Calculated properties

Task: estimate the rVV10 result for BiSb$_{3}$P$_{4}$S$_{4}$ (space group P1, triclinic).
Answer: VRH shear modulus G 12.14 GPa, E$_{Hill}$ 30.62 GPa and Poisson's ratio (Voigt–Reuss–Hill average) 0.262

Q: What does MACE-MPA-0 (machine-learned potential) give for WPdSi (space group Pnma, orthorhombic) (remark: doubtful: it relaxed to a cell whose proportions differ from the given one's by over 8%)?
A: The VRH shear modulus G is 52.34 GPa, the E$_{Hill}$ is 146.9 GPa, the Poisson's ratio (Voigt–Reuss–Hill average) is 0.403, the polycrystalline P-wave velocity is 5.049 km/s, the shear sound speed (polycrystalline) is 2.031 km/s and the Debye temperature derived from elastic moduli is 284.9 K.